First-principles data

Crystal & Space group & Functional & Range-separation parameter [Å⁻¹] \\
\hline
ordered Hg₀.₂₅Zn₀.₇₅Se & P-43m & a fit to the RPA's screening (on r²SCAN's bands) & 1.20 \\
ordered MgSe₀.₅S₀.₅ & P-4m2 & a fit to the RPA's screening (on r²SCAN's bands) & 1.16 \\